First-principles data

| formula | space group | experimental value | functional | result |
|---|---|---|---|---|
| CsHf6GaSi9Te2 | P-4m2 | - | r2SCAN+rVV10 | theoretical density 8.11 g/cm³; crystal binding energy relative to isolated atoms 5.55 eV/atom; electronic density of states at the Fermi level N(EF) 0.20 per eV per atom |
| Ti2VOs3 | P-3m1 | - | r²SCAN | theoretical density 13.95 g/cm³; energy above the lowest-energy combination of other phases 27 meV per atom; crystal binding energy relative to isolated atoms 7.02 eV/atom; electronic density of states at the Fermi level N(EF) 0.56 per eV per atom |
| MgCuGaSn3As6 | P-42m | - | r2SCAN+rVV10 | theoretical density 5.25 g/cm³; energy above the lowest-energy combination of other phases 6 meV per atom; crystal binding energy relative to isolated atoms 3.39 eV/atom; electronic density of states at the Fermi level N(EF) 0.00 per eV per atom |
| V2Si3As | P4/nmm | - | r²SCAN | theoretical density 5.49 g/cm³; energy above the lowest-energy combination of other phases 112 meV per atom; crystal binding energy relative to isolated atoms 4.72 eV/atom; electronic density of states at the Fermi level N(EF) 0.32 per eV per atom |
| Ca3Ta4O12F2 | R-3m | - | r²SCAN | theoretical density 6.30 g/cm³; energy above the lowest-energy combination of other phases 21 meV per atom; crystal binding energy relative to isolated atoms 6.93 eV/atom |
| PtSO4 | Im-3m | - | r²SCAN | theoretical density 3.94 g/cm³; energy above the lowest-energy combination of other phases 121 meV per atom; crystal binding energy relative to isolated atoms 4.20 eV/atom |
| RbAgIn2O4 | P-3m1 | - | r²SCAN | theoretical density 6.67 g/cm³; energy above the lowest-energy combination of other phases 1 meV per atom; crystal binding energy relative to isolated atoms 3.95 eV/atom |
| WC-type TaC | - | TaC (NaCl type, Fm-3m): cohesive energy 8.46 eV per atom; TaC (cubic, Fm-3m): density 14.5 g/cm³ (293 K) | r²SCAN | theoretical density 13.86 g/cm³; crystal binding energy relative to isolated atoms 8.05 eV/atom; electronic density of states at the Fermi level N(EF) 0.379 per eV per atom |